First-principles data

According to MACE-MPA-0 (machine-learned potential), Mg₃HgSe₂Te₂ [Amm2] has a heat of formation of -0.84 eV atom⁻¹.
According to hybrid DFT (HSE06), a neutral zinc-on-cadmium antisite defect (site 3 of 3) in Cd₃ZnSSe₃ [Pm] (32-atom supercell) has an average nearest-neighbor outward relaxation at the defect site of -0.149 angstrom and a maximum host-atom displacement of 0.156 angstrom.
According to optB88-vdW, copper on the iridium site in LaIrSiP [P4/nmm] (site fraction 1/8) (remark: doubtful: it includes the strain energy of another functional's geometry) has an energy of substitution of 1.79 eV.
According to r2SCAN+D3(BJ)-ATM, a neutral boron-site vacancy in NaBH₃ [P1̄] (60-atom supercell) has a calculated width of the largest electronic gap close to E_F of 3.498 eV and a calculated electronic gap between occupied and empty levels of 1.183 eV.